Formula & System & Theory & Remark & Lower bound on the base-10 logarithm of the uptake rate on Cu(111) relative to SiO$_2$ at 150 °C & Lower bound on the base-10 logarithm of the uptake rate on Cu(111) relative to SiO$_2$ at 250 °C & Upper limit of log10 of the uptake rate on Cu(111) over that on SiO$_2$ at 150 °C & Upper limit of log10 of the uptake rate on Cu(111) over that on SiO$_2$ at 250 °C \\
\hline
bare Cu(111) versus amorphous SiO2 with 4.1 OH per nm² & initial uptake of HfI4 after the inhibitor butanethiol (100 Pa; a layer with a one-molecule gap in each cell wherever it stays), precursor at 10 Pa & transition-state theory on optB88-vdW//r2SCAN+rVV10 (no better than guessing on published processes) & r2SCAN+rVV10 missed its lab check on sticking probabilities; first steps on ideal surfaces, not a film's selectivity; one patch of a glass that a learned potential made; the limits are for a further step that takes 1 s or no time; the reference surface relaxed to a lower form; the slab has a lower form; this approach missed its lab check on selectivity; uptake on Cu(111) is rough & -19.6 & -19.1 & -12.6 & -11.3 \\